At the PBE0-D3(BJ) level, the gas-phase reaction Si(OiPr)4 + HF → SiF(OiPr)3 + iPrOH shows a magnitude of the imaginary frequency at the transition state of 446 cm-1, a F···H separation in the TS structure for the bond undergoing scission of 1.281 angstrom, a Si···O separation in the TS structure for the bond undergoing scission of 1.763 angstrom, a r‡(O···H), forming of 1.083 angstrom and a r‡(Si···F), forming of 2.083 angstrom.

At the PBE0-D3(BJ) level, the gas-phase reaction ZnCl(NHMe) → ZnHCl + HN=CH2 shows a magnitude of the imaginary frequency at the transition state of 692 cm-1, a C···H separation in the TS structure for the bond undergoing scission of 1.673 angstrom, a Zn···N separation in the TS structure for the bond undergoing scission of 2.018 angstrom and a r‡(Zn···H), forming of 1.666 angstrom.